Within r2SCAN+rVV10, Ga2CuLiSe4 in Pc is found to have a net spin moment of 0.00 μB per atom.

Within r2SCAN, PbEu3 in Pm-3m is found to have a net spin moment of 5.46 μB per atom.

Na5Hg3 in Pbam was studied in PBE, where its net spin moment equals 0.00 μB per atom.

Within r2SCAN+rVV10, elpasolite Cs2NaLaCl6 in Fm-3m is found to have a net spin moment of 0.00 μB per atom.

InScRb2Br6 in Fm-3m was studied in r2SCAN+rVV10, where its net spin moment equals 0.00 μB per atom.

Within PBE, BeNa2Cl4 in Cmcm is found to have a net spin moment of 0.00 μB per atom.

Within r2SCAN, Hg2CoPt3Se6 in P-3m1 (remark: the magnetic order is undecided) is found to have a net spin moment of 0.01 μB per atom.

Rb4N8Br2 in Amm2 was studied in r2SCAN+rVV10, where its net spin moment equals 0.00 μB per atom.

Ti2MnO5 in Cmcm was studied in PBE, where its net spin moment equals 0.00 μB per atom.

Within r2SCAN+rVV10, RbNaO in R-3m is found to have a net spin moment of 0.00 μB per atom.

Within PBE, Fe4MoSi3 in Im-3m is found to have a net spin moment of 0.00 μB per atom.

CaCsBr3 in Cmcm was studied in r2SCAN+rVV10, where its net spin moment equals 0.00 μB per atom.

V3SeBr7 in Cm was studied in r2SCAN+U+rVV10, where its net spin moment equals 0.00 μB per atom.

Within r2SCAN+rVV10, CsMnFeSe3 in Ama2 is found to have a net spin moment of 0.00 μB per atom.

Within r2SCAN, Al2PtRh2 in P4/mmm (remark: the magnetic order is undecided) is found to have a net spin moment of 0.10 μB per atom.

Within r2SCAN, Ti2Cs2Sb2O in C2/m (remark: the magnetic order is undecided) is found to have a net spin moment of 0.29 μB per atom.

CaCoC2H in Amm2 was studied in r2SCAN, where its net spin moment equals 0.00 μB per atom.

Within PBE, FeNaO3 in R-3 is found to have a net spin moment of 0.00 μB per atom.

ZnPt3Y4 in Imm2 was studied in r2SCAN, where its net spin moment equals 0.00 μB per atom.

K2LiIrF6 in Fm-3m was studied in r2SCAN, where its net spin moment equals 0.00 μB per atom.

Rb3CuC4 in P63/mmc was studied in r2SCAN, where its net spin moment equals 0.00 μB per atom.

UTl2O4 in Pbam was studied in r2SCAN, where its net spin moment equals 0.00 μB per atom.

Within r2SCAN+U, KNa2Ni3O6 in C2/m is found to have a net spin moment of 0.00 μB per atom.

Within PBE, UPa3N6 in R3 is found to have a net spin moment of 0.30 μB per atom.